1. cubic YScPdAg (F-43m): r2SCAN V/N 20.8 Å^3/atom
2. LaMg3Si2 (C2/m): r2SCAN PDOS(E_F) of lanthanum 5d orbitals per eV per atom of La 0.72, PDOS(E_F) of lanthanum 4f orbitals per eV per atom of La 0.068, PDOS(E_F) of silicon 3p orbitals per eV per atom of Si 0.14
3. rhombohedral SrZr4(PO4)6 (R-3): r²SCAN shifted to the HSE06 gap n_∞ 1.66, high-frequency dielectric constant ε_∞ 2.75, RI at 589 nm 1.68, Δn (long-wavelength limit) 0.013, optical anisotropy Δn (589 nm) 0.014, constringence 49
4. Rh2AgB (R3m): r2SCAN PDOS(E_F) of rhodium 4d orbitals per eV per atom of Rh 0.79, PDOS(E_F) of silver 4d orbitals per eV per atom of Ag 0.059, PDOS(E_F) of boron 2p orbitals per eV per atom of B 0.089
5. tetragonal Rb2SrU2S7 (I4/mmm): r²SCAN+rVV10 n(Rb 4p) per atom summed over filled states 6.0, band center ε_4p − E_VBM of occupied Rb states -10.19 eV, n(U 6d) per atom summed over filled states 2.8, n(U 5f) per atom summed over filled states 2.9, band center ε_5f − E_VBM of occupied U states -0.97 eV, n(S 3p) per atom summed over filled states 4.6
6. C9H14CuF3O3S (P-1): r²SCAN+rVV10 conduction-band effective mass 9.80 m0
7. monoclinic KEu2Si4O10F (P21/c): r2SCAN shortest Si–O distance 1.58 Å, shortest Eu–F distance 2.41 Å, shortest K–O distance 2.69 Å
8. cubic Pb2Y2O7 (Fd-3m): r2SCAN calculated band gap 1.52 eV
9. cubic HgCd3S4 (P-43m): r²SCAN+rVV10 shifted to the HSE06 gap direct-transition absorption coefficient α(589 nm) 5.5 per μm, ideal solar conversion efficiency of a 0.5 micron thick PV cell without phonon-assisted absorption 28.6 %
10. monoclinic Sr4WN4Cl2 (P21/m): r2SCAN V/N 22.0 Å^3/atom
11. Zr6NiAl2 (P-62m): r2SCAN DOS at E_F 1.10 per eV per atom
12. monoclinic La2MgMoO6 (P21/c): r²SCAN+U shifted to the HSE06 gap refractive index for 589 nm light polarised at an angle of 11° to the a-axis 2.19, refractive index along the b axis at 589 nm 2.28, index of refraction at 589 nm for light polarized 24° from the c-axis 2.29
13. triclinic Tl3WBr2Cl6 (P-1): HSE06 maximum absolute site-projected moment within W spheres 0.60 Bohr magnetons
14. rhombohedral Mg2Ga13 (R-3m): r2SCAN imaginary part of the interband dielectric function at 0.5 eV 120, imaginary part of the interband dielectric function at 0.75 eV 76, imaginary part of the interband dielectric function at 1 eV 77, imaginary part of the interband dielectric function at 1.25 eV 58, imaginary part of the interband dielectric function at 1.5 eV 48, imaginary part of the interband dielectric function at 2 eV 44
15. triclinic RbI4Br (P-1): r²SCAN+rVV10 ΔE_f -0.61 eV atom⁻¹
16. monoclinic C12H6N4 (C2/c): r²SCAN+rVV10 shortest C–H distance 1.08 Å, shortest C–N distance 1.15 Å, nearest-neighbour C–C distance 1.39 Å